Computed values

MS-PBEl gives In1 Rh3 Zn2 in P4/mmm a density of states within about 0.2 eV of the Fermi energy of 0.367 states/eV per atom. r2SCAN+rVV10 gives TiAl3-type VPt<sub>3</sub> a density of states within about 0.2 eV of the Fermi energy of 0.751 states/eV per atom, an average Fermi velocity of 4.028 10⁵ m/s, a spin polarisation in the vicinity of the Fermi level of 41.08 % and a largest atomic spin magnetic moment of 1.275 μB. In the lab, VPt3 (phase not stated) shows an ordered moment of 1 μB (for V, 1.7 K, atomically ordered). DFT-PBEsol gives Al2 Au2 Cu1 Sc2 Zn1 in P-4m2 a density of states within about 0.2 eV of the Fermi energy of 0.238 states/eV per atom, a shear modulus (VRH average) of 35.39 GPa, a Young's modulus E in the Hill approximation of 96.67 GPa, a stiffness matrix element C11 of 188.0 GPa, a stiffness matrix element C12 of 60.16 GPa and a stiffness matrix element C13 of 112.0 GPa. DFT-HSE06 predicts that CaMnSn in P4/nmm (remark: not the ground state) has a density of states within about 0.2 eV of the Fermi energy of 0.242 states/eV per atom, a spin polarisation in the vicinity of the Fermi level of -38.84 % and a largest atomic spin magnetic moment of 4.583 μB. DFT-r2SCAN gives Ir2 Si3 in P6<sub>3</sub>/mmc a density of states within about 0.2 eV of the Fermi energy of 0.292 states/eV per atom. OFR2 predicts that Ni1 S2 in Pnnm has a density of states within about 0.2 eV of the Fermi energy of 0.759 states/eV per atom. r2SCAN+rVV10 gives D019 WCo<sub>3</sub> (-2% isotropic strain within the (0001) plane) a density of states within about 0.2 eV of the Fermi energy of 0.586 states/eV per atom, a spin polarisation in the vicinity of the Fermi level of 15.26 %, a largest atomic spin magnetic moment of 0.712 μB, an energy relative to the unstrained structure of 19.63 meV atom⁻¹ and a mean biaxial stress (tension positive) of -14.71 GPa. DFT-HSE06 predicts that La1 Ni2 P2 in I4/mmm (using the ZrNi<sub>2</sub>P<sub>2</sub> cell parameters) has a density of states within about 0.2 eV of the Fermi energy of 0.203 states/eV per atom.